Calculated properties

[DFT (PBEsol)] VW4Si3 (I4/mcm), (100) surface, 9.6 Å film: WF = 4.79 eV
[SOGGA] CoPbO6At (P312) (remark: doubtful: the gap is so narrow that the bands may be crossed or inverted): calculated E_gap = 0.02 eV
[DFT-LDA] monoclinic silver palladium oxide (Ag2PdO2) (C2/m), (110)-oriented surface, 5.6 Å slab: E_vac − E_CBM = 5.60 eV
[r2SCAN meta-GGA] tetragonal intermetallic BaRh2Zn2 (I4/mmm): mean density of states in a window of roughly ±0.4 eV centred on EF = 0.459 states/eV per atom